Within r2SCAN+rVV10//rev-vdW-DF2, SiO on Si-terminated TaSi₂(101̄2) (remark: the same calculation in rev-vdW-DF2 missed its lab check) is found to have a ΔE_ads (negative for stable adsorption) of -2.99 eV and a formation energy relative to H₂O(g), SiH₄(g) and H₂(g) of -1.23 eV.
A Ga atom (bonded to 4 O; 2.73 Å from the defect) at interstitial H (charge -1; as H on metal; nearest metals Ga at 1.6 Å, In at 2.7 Å, Ga at 2.7 Å, Ga at 2.9 Å and Zn at 2.9 Å) in low-density a-InGaZnO₄ model with ρ = 5.24 g·cm⁻³ was studied in LAK on r2SCAN geometries (remark: such values missed their lab check; a learned potential made the glass; usually not the lowest form at this charge), where its ⁷¹Ga quadrupolar coupling constant C_Q equals 21.3 MHz.
An O atom (neighbours Zn at 1.96 Å (which has 4 O), Zn at 2.02 Å (4 O), In at 2.09 Å (4 O), Zn at 2.10 Å (4 O); 2.3 Å from the defect) at an O vacancy (charge 0; the missing O was bonded to 2 In and 2 Zn; nearest metals Zn at 2.1 Å, In at 2.3 Å, Zn at 2.3 Å, In at 2.5 Å and Zn at 2.9 Å) in amorphous In-Ga-Zn-O (In:Ga:Zn = 5:1:6) was studied in LAK on r2SCAN geometries (remark: such values missed their lab check; a learned potential made the glass; it may ionize in a larger cell), where its nuclear quadrupole coupling constant C_Q of ¹⁷O equals -2.05 MHz and its EFG asymmetry parameter η equals 0.32.
Within r2SCAN meta-GGA, a tantalum substitutional on hafnium (Ta(Hf)) in ferroelectric orthorhombic hafnium dioxide (net spin 1 μB at charge 0 and 2 μB at charge -1) (remark: such energies were too low in their lab check) is found to have a vertical defect-to-conduction-band transition energy, initial charge -1 of 1.41 eV and an Eem for hole capture at q = -1 (vertical, if radiative) of 3.52 eV.
the gas-phase dissociative ionization e⁻ + SiMe3(iPr) → SiMe2(iPr)⁺ + CH3 + 2 e⁻ was studied in ωB97M-V//ωB97X-D3(BJ) (remark: not checked against measurements), where its thermodynamic energy threshold E_thr at 0 K equals 9.98 eV.
P21/c HfO₂ with 6.25% of the cations replaced by Ti (stress-free, one quasi-random Hf30Ti2O64 cell) was studied in HSE06 hybrid DFT, where its mean static k value at fixed strain equals 18.4, its lowest principal static dielectric constant at constant strain equals 15.0, its median principal value of the static relative permittivity tensor, constant strain equals 18.9 and its maximum principal value of the clamped static dielectric tensor (constant strain) equals 21.3.
Within transition-state theory on rev-vdW-DF2//r2SCAN+rVV10, the reaction CoCp2 → C10H9Co* + H* (by C-H scission; CoCp2 = bis(cyclopentadienyl)cobalt) at a full inhibitor layer of butanethiol (bound by BuSH → C4H9S* + ½ H2; 6.1 per nm²), less one molecule per cell, on clean (111) surface of copper (1.48 nm² cell, gas at 10 Pa) (remark: not checked against measurements; assumes that the H is carried off; with estimated vibrations) is found to have a log10(r_net / s⁻¹) per site at 150 °C, competing reactions neglected of -22.1, a log10(r_net / s⁻¹) per site at 250 °C, competing reactions neglected of -18.2 and a log10(r_net / s⁻¹) per site at 350 °C, competing reactions neglected of -15.4.
further F atom added to Mo(321) with an existing F coverage of 10.8 atoms nm⁻² (1.11 nm² cell) was studied in r2SCAN+rVV10//rev-vdW-DF2 (remark: the same calculation in rev-vdW-DF2 missed its lab check on clean surfaces), where its ΔE_ads (negative for stable adsorption) equals -4.58 eV and its ΔΔE_ads vs. clean surface (positive = weaker binding) equals 1.23 eV.
A substitutional copper atom (Cu(Ge)) in germanium-I (charge -3, no free-carrier scattering) was studied in PBEsol (partly with r2SCAN force constants) + T-matrix and Boltzmann transport (remark: the same calculation in r2SCAN missed its lab check on dopants that give free carriers; from a small supercell, whose images affect the defect strongly; the host's gap nearly or wholly closes in this functional; sensitive to a small gap between the defect's levels), where its defect concentration at which κ_latt(300 K) is 10% below its defect-free value equals 1.2e+19 cm⁻³ and its defect concentration at which κ_latt(300 K) is 50% below its defect-free value equals 2.3e+20 cm⁻³.
Within r2SCAN meta-GGA, an In atom (bonded to 6 O; to 5 O without the defect; 2.71 Å from the defect) at interstitial H (charge +1; as a hydroxyl; nearest metals Zn at 2.4 Å, Zn at 2.5 Å, In at 2.6 Å, Ga at 2.6 Å and In at 2.7 Å) in amorphous In-Ga-Zn-O (In:Ga:Zn = 1:3:2) (remark: such values missed their lab check, which had only other elements; a learned potential made the glass) is found to have a ¹¹⁵In quadrupolar coupling constant C_Q of -305 MHz and an EFG asymmetry parameter η of 0.86.
the gas-phase reaction CH3CH(CH3)NC(CH3)NC(CH3)CH3 → CH3CH(CH3)NCCH2 + CH3C(CH3)NH was studied in r2SCAN-D4//PBE0-D3(BJ) (remark: not checked against measurements), where its ΔH_rxn at 298 K equals 128.1 kJ mol⁻¹.
Within rev-vdW-DF2, AlH₂I on the mixed aluminum/iridium-terminated IrAl (110) surface (remark: a bond is so stretched that an adsorbate may be little more than its pieces) is found to have a shortest Al–Ir bond length between adsorbate and surface of 2.43 angstrom, a minimum Al-Al bond length between adsorbate and surface of 2.81 angstrom, a shortest H–Ir bond length between adsorbate and surface of 1.64 angstrom and an Al–I bond length in the adsorbate of 2.46 angstrom.
N on O's site in amorphous Ga-Zn oxide (Ga:Zn = 1:5) (at an O site originally bonded to Zn at 1.85 Å, Zn at 1.94 Å, Zn at 2.02 Å, Zn at 2.44 Å) was studied in HSE06 (relaxed in HSE06) (remark: a learned potential made the glass; not checked against measurements, and a related check on crystals missed; the RPA puts such levels lower in energy; one site in one model; includes a lasting rearrangement of the glass), where its (1-/1+) thermodynamic transition level below the conduction band edge equals 0.91 eV.
Within transition-state theory on rev-vdW-DF2//r2SCAN+rVV10, the reaction O-H* + Ru(tmm)(CO)3 → O-Ru(CO)3(tmm·H)* (Ru(tmm)(CO)3 = tricarbonyl(trimethylenemethane)ruthenium) at a full inhibitor layer of butyl(dimethylamino)dimethylsilane (bound by SiMe2(nBu)(NMe2) + H* → SiC6H15* + C2H7N; 2.1 per nm²) on amorphous SiO₂ surface with an OH density of 4.1 nm⁻² (1.45 nm² cell, gas at 10 Pa) (remark: not checked against measurements; from a constrained structure, not a true saddle; one patch of a glass that a learned potential made; the product can fall back, so it assumes a further step that takes 1 s; the slab has a lower form; with estimated vibrations) is found to have a log10(r_net / s⁻¹) per site at 150 °C, competing reactions neglected of -20.5, a log10(r_net / s⁻¹) per site at 250 °C, competing reactions neglected of -19.3 and a log10(r_net / s⁻¹) per site at 350 °C, competing reactions neglected of -18.5.
O on N's site next to a vacancy of N in beta-Si3N4 [P63/m] (charge +1, spin 1/2, on the N site with 3 Si at a mean 1.73 Å and the N site with 3 Si at a mean 1.74 Å, about Cs symmetry, nucleus: N with 3 Si at 1.75 to 1.77 Å, 3.89 Å from the atom with the most spin) was studied in PBEsol on HSE06 geometries (remark: this charge is never the stable one), where its ¹⁴N Fermi contact hyperfine constant equals 3.15 MHz, its ¹⁴N dipolar HFCC A_dip (A∥ = A_iso + 2A_dip) equals 0.31 MHz, its ¹⁴N nuclear quadrupole coupling constant equals -2.37 MHz and its atomic spin population (Voronoi partitioning) equals 0.004 electrons.
SiHBr⁻ formation by electron attachment to gas-phase SiH₂Br with loss of a neutral hydrogen atom was studied in r2SCAN-D4//ωB97X-D3(BJ) (remark: not checked against measurements), where its thermodynamic energy threshold E_thr at 0 K equals 1.23 eV.
The reaction O-H* + SiMe3(NMe2) → O-SiMe3* + HNMe2 (first ligand exchange) on amorphous Al₂O₃ surface with an OH density of 7.2 nm⁻² (1.11 nm² cell) was studied in ωB97M-V//r2SCAN+rVV10 (remark: not checked against measurements; one patch of a glass that a learned potential made), where its E_ads of the unreacted molecule (negative = bound) equals -1.30 eV, its E_rxn (separated products vs. separated reactants) equals -1.07 eV, its reaction energy from separated reactants to separated products, best site found equals -1.11 eV, its reaction energy from separated reactants to adsorbed products, before desorption equals -1.70 eV and its desorption energy E_des (gaseous product) equals 0.64 eV.
the gas-phase reaction Ru(C6H6) + Si(NH2)4 → RuH(NHSi(NH2)3)(C6H6) (second reactant: a molecular model of an amino group; surface modeled: silicon nitride) was studied in r2SCAN-D4//ωB97X-D3(BJ) (ωB97X-V for some structures) (remark: not checked against measurements; another of the model's groups binds in the highest saddle, which may lie too low), where its H(TS) − H(separated reactants) at 298 K on the singlet (S = 0) surface equals -110.8 kJ mol⁻¹.
Within r2SCAN meta-GGA, the Σ17 (410)[001] symmetric tilt grain boundary in fluorite CoSi2 (remark: not checked against measurements; may include another fault beside the boundary; a lower structure may exist) is found to have an interfacial work of separation of 3.36 J/m^2.
Within B3LYP-D4/C-PCM with no outer waters, aqueous [Ga(HP2O7)(OH)(H2O)3]⁻ (octahedral, singlet, ligand bound by 2 phosphoryl O, protonated at phosphoryl O; ligand, in any protonation state: pyrophosphate) is found to have a harmonic frequency of the highest-energy normal mode of 3810 1/cm.
Within r2SCAN + T-matrix and Boltzmann transport, a tin substitutional on aluminum (Sn(Al)) in wurtzite aluminium nitride (charge +1, no free-carrier scattering, averaged over directions) (remark: this method missed its lab check on dopants that give free carriers; the defect's scattering is probably a little low) is found to have a defect concentration at which κ_latt(300 K) is 10% below its defect-free value of 2.6e+18 cm⁻³ and a defect concentration at which κ_latt(300 K) is 50% below its defect-free value of 5.5e+19 cm⁻³.
Within ωB97X-D3(BJ), gaseous WO(CH3)F3 is found to have a total dipole moment of 2.04 D.
the reaction HF* → F* + H* on Ru(0001) precovered with 9.8 F per nm² (1.02 nm² cell) was studied in rev-vdW-DF2 (remark: this method missed its lab check on clean surfaces' barriers; an adsorbed state may be short-lived; the barrier may be too high, as the path starts above the reactants' lowest state; the layer rearranges into a higher form than its reference, and a lower one may exist), where its Ea from the adsorbed reactant equals 1.62 eV.
Random substitution of tungsten by aluminum in W (wolfram) [Im3̄m] (6.0 per 100 lattice sites, atoms at rest, averaged over directions) was studied in LDA + Kubo-Greenwood on PBEsol geometries (remark: not checked against measurements; spin-orbit coupling, which is left out, would probably raise it), where its residual resistivity ρ0 equals 51.9 μΩ-cm and its ρ_res/c (c = defect concentration) equals 8.7 μΩ cm per % of sites.
Within r2SCAN+rVV10, hafnium-doped wurtzite AlN (6.25% of the cation sites) with 2.08% compensating cation vacancies ((0001) film at -1% biaxial strain, one quasi-random Al44Hf3N48 cell) (remark: this method missed its lab check) is found to have a kt^2 of 6.7 %.
Within RPBE//rev-vdW-DF2, CH₃NH* → CH₃* + NH* on TaN(101̄1) (ε phase, N-term.) (remark: not checked against measurements) is found to have a reaction energy with each species adsorbed separately of -0.94 eV.
Within HSE06-D3//r2SCAN+rVV10, PH3 adsorbed on bare monoclinic ZrO2(-111) (coverage 0.75 per nm², intact) (remark: not checked against measurements) is found to have a binding energy to the surface (negative if bound) of -0.82 eV.
Within rev-vdW-DF2//r2SCAN+rVV10, the reaction Cl* + SiH3Me → H* + SiH2MeCl (SiH3Me = methylsilane) on Si(100)-(2×1), with one Cl on each dimer atom (1.18 nm² cell) (remark: not checked against measurements) is found to have an E(adsorbed products) − E(separated reactants) of -0.07 eV and a reaction energy including product desorption, relative to the separated reactants of -0.10 eV.
A lanthanum substitutional on gallium (La(Ga)) in ZB gallium monoarsenide (neutral, La relaxed off the site, 1e20 defects/cm³) was studied in PBEsol (partly with r2SCAN force constants) + T-matrix and Boltzmann transport (remark: the same calculation in r2SCAN missed its lab check; from a small supercell, whose images affect the defect strongly), where its relative decrease in lattice thermal conductivity κL at 300 K equals 57 % and its additional thermal resistivity at 300 K equals 37 m K/kW.
the reaction CH3NCH2* → CH3NCH* + H* on Si-terminated ZrSi2(021) (axes c < a < b) was studied in optB88-vdW//rev-vdW-DF2 (remark: the same calculation in rev-vdW-DF2 missed its lab check), where its Ea from the adsorbed reactant equals 0.82 eV and its ETS − E(gas-phase reactant) equals -0.95 eV.
the gas-phase dissociation MgCp(NHMe)⁺ → MgCp + NHMe⁺ (rearranged) was studied in ωB97M-V//ωB97X-D3(BJ) (remark: not checked against measurements), where its energy of dissociation at 0 K equals 1.85 eV.
The reaction 1/2 S2(g) → S(surface) on initially bare Al(110), after adsorbing 6.7 S per nm² (0.90 nm² cell) was studied in r2SCAN+rVV10 (remark: this method missed its lab check; a rebuilt layer, which a real surface needn't reach), where its average reaction energy from zero to this coverage equals -2.74 eV and its mean differential reaction energy over the coverage step from 4.4 per nm² to this coverage equals -2.84 eV.